Computed values

At the RPBE level, diffusion of the N vacancy along the Σ3 (112)[1-10] symmetric tilt grain boundary in rock-salt TiN (remark: not checked against measurements) shows a defect segregation energy with respect to bulk TiN (negative = bound) of -0.35 eV.